{"formula": "Sr2CaMoO6", "sg": "P21/c", "case": "Lu substituting for Sr, 1 in 8", "xc": "DFT (PBEsol)", "remark": "doubtful", "cell spin magnetic moment [μB]": 0.169, "largest on-site spin moment [μB]": 0.027}
{"formula": "LiAg₃Ru₂O₆", "sg": "C2/m", "case": "Nb dopant on a Ru site, substituted fraction x = 1/6", "xc": "HSE12s", "cell spin magnetic moment [μB]": 9, "largest on-site spin moment [μB]": 1.414}
{"formula": "CaGa₄O₇", "sg": "C2/c", "case": "Zn dopant on a Ga site (site 2 of 2), substituted fraction x = 1/8", "xc": "OFR2", "cell spin magnetic moment [μB]": 1, "largest on-site spin moment [μB]": 0.230}
{"formula": "Si", "sg": "C2/m", "case": "Al substituting for Si (site 1 of 4), 2.08% Al", "xc": "r2SCAN meta-GGA", "remark": "doubtful", "cell spin magnetic moment [μB]": 0.249, "largest on-site spin moment [μB]": 0.023}
{"formula": "HP2-SiS2", "sg": "P21/c", "case": "Rh substituting for Si (site 3 of 3), 1 in 12", "xc": "r²SCAN+D3(BJ)", "cell spin magnetic moment [μB]": 1, "largest on-site spin moment [μB]": 0.454}
{"formula": "ordered CdSn₀.₅Ge₀.₅P₂", "sg": "I4̄", "case": "Bi dopant on a Sn site, substituted fraction x = 1/4", "xc": "MVS", "remark": "doubtful", "cell spin magnetic moment [μB]": 0.161, "largest on-site spin moment [μB]": 0.010}
{"formula": "Ga₂Al₅N₇", "sg": "Imm2", "case": "C dopant on a N site (site 2 of 4), with 2.86% carbon", "xc": "r2SCAN meta-GGA", "cell spin magnetic moment [μB]": 1, "largest on-site spin moment [μB]": 0.439}
{"formula": "Tl₃OAt", "sg": "P6₃/mmc", "case": "neutral At self-interstitial, 30-atom simulation cell", "xc": "DFT (PBEsol)", "cell spin magnetic moment [μB]": 0.995, "largest on-site spin moment [μB]": 0.224}
{"formula": "skippenite (Bi₂Se₂Te)", "case": "Mo dopant on a Bi site, substituted fraction x = 1/14", "xc": "rVV10", "cell spin magnetic moment [μB]": 3, "largest on-site spin moment [μB]": 2.112}
{"formula": "rocksalt GaN", "sg": "Fm3̄m", "case": "Cd dopant on a Ga site, substituted fraction x = 1/27", "xc": "N12", "remark": "doubtful", "cell spin magnetic moment [μB]": 0.556, "largest on-site spin moment [μB]": 0.042}
{"formula": "ordered Hf₀.₅Zr₀.₅O₂", "sg": "I4₁/a", "case": "neutral Zr-site vacancy, 24-atom simulation cell", "xc": "DFT (PBEsol)", "remark": "doubtful: the moment doesn't fit the electron count, so bands are partly filled on this k-mesh", "cell spin magnetic moment [μB]": 2.601, "largest on-site spin moment [μB]": 0.585}
{"formula": "Sr₂SnO₄", "sg": "P4₂/ncm", "case": "Mo dopant on a Sn site, substituted fraction x = 1/4", "xc": "DFT-LDA", "cell spin magnetic moment [μB]": 2}